First-principles data

CdZnSSe (Pmn21, orthorhombic), Cl replacing Se (ClSe), 1 out of 8 / PET-OMat-S+D3(BJ) (machine-learned potential) / substitution energy 0.1 eV
CrAl3 intermetallic (I4/mmm, tetragonal), W replacing Cr (WCr), 1 out of 8 / r2SCAN+rVV10 / substitution energy 0.3 eV
Ga5Al3Te3Se5 (P3m1), Bi substituting for Se (site 5 of 5), 1 in 15 / rVV10 / substitution energy 1.7 eV
SrHOBr (C2/m, monoclinic), N replacing O (NO), 1 out of 8 / SevenNet-0 (machine-learned potential) / substitution energy 4.9 eV
sodium cobalt tin oxide Na2CoSnO4 (P2/m, monoclinic), Cl replacing O (ClO) (3-fold site), 1 out of 16 / r2SCAN / substitution energy 2.8 eV
In3Al2PSb4 (R3m), As substituting for Sb (site 2 of 4), 1 in 16 / HSE06 / substitution energy -0.4 eV
In4Ga3As6Sb (Cm), Sn substituting for As (site 2 of 6), 1 in 18 / PBEsol / substitution energy 1.3 eV
Ir3Co (Imm2), Mn substituting for Co, 1 in 9 / r2SCAN (remark: doubtful: it includes the strain energy of another functional's geometry) / substitution energy -0.5 eV
BaMgAl3 (I-4m2), In substituting for Mg, 1 in 9 / MS-B86bl (remark: doubtful: it includes the strain energy of another functional's geometry) / substitution energy -0.5 eV
Na2MnGeO4 (Pc), Fe substituting for Mn, 1 in 4 / r2SCAN+rVV10 (remark: doubtful: it includes the strain energy of another functional's geometry) / substitution energy 1.5 eV
Mg3Y3AgCuZn (P3, trigonal), In replacing Zn (InZn), 1 out of 6 / SevenNet-l3i5 (machine-learned potential) / substitution energy -0.3 eV
Hf3Zr2S8Te2 (P-3m1, trigonal), P replacing S (PS) (site 1 of 4), 1 out of 32 / r2SCAN+D3(BJ) / substitution energy 2.0 eV